DFT results

According to DFT (r2SCAN), N on O's site in amorphous InGaZnO4 (charge +1, as N bonded to an O, with O bonded to Ga at 1.85 Å, Ga at 1.97 Å, and N bonded to Ga at 1.94 Å, Zn at 1.97 Å, In at 2.28 Å) (remark: a learned potential made the glass) has a R_O-N of 1.531 Å, a highest harmonic vibrational frequency of the defect atoms (host fixed) of 792 cm-1, a Bader charge on that O atom of -0.94 e and a Bader charge on that N atom of -0.91 e.